DFT results

formula; symmetry; functional; remark; result
In5N2PSbAs; Cm; r²SCAN; -; "mean bond length at the As site for 4-fold coordination 2.616 angstrom; mean bond length at the Sb site for 4-fold coordination 2.777 angstrom"
Ag2Sr2AsPO8; Amm2; r²SCAN; doubtful: two programs disagree under PBEsol; mean bond length at the As site for 4-fold coordination 1.691 angstrom
Ga4In2N4SbAs; C2; r²SCAN; -; "mean bond length at the As site for 4-fold coordination 2.822 angstrom; mean bond length at the Sb site for 4-fold coordination 2.927 angstrom"